MACE-MPA-0 (machine-learned potential) gives AgCuCaSr$_{3}$Sb$_{2}$ (space group Pmm2, No. 25) (1 + 1 superlattice) a Debye temperature from elastic constants of 194.9 K.

r2SCAN meta-GGA predicts that MoNbAs$_{2}$ (space group Pc, No. 7) (2 + 2 superlattice) has a Debye temperature from elastic constants of 451.9 K.

PET-OMat-S (machine-learned potential) predicts that Co$_{4}$Rh (space group C2/m, No. 12) has a Debye temperature from elastic constants of 434.5 K.

r2SCAN meta-GGA predicts that SnInCo (space group P4/nbm, No. 125) (2 + 2 superlattice) has a Debye temperature from elastic constants of 309.9 K.

DFT (PBEsol) predicts that W$_{3}$Mo$_{3}$Ta$_{2}$ (space group Pmmm, No. 47) (1 + 1 superlattice) has a Debye temperature from elastic constants of 371.5 K.

PET-OMat-S (machine-learned potential) predicts that TiRhCu2Ni2 (space group Imm2) (1 + 1 superlattice) has a Debye temperature from elastic constants of 430.6 K.

MACE-MPA-0 (machine-learned potential) gives AlGa$_{2}$BP$_{3}$Sb (space group P3m1, No. 156) (1 + 1 superlattice) a Debye temperature from elastic constants of 324.2 K.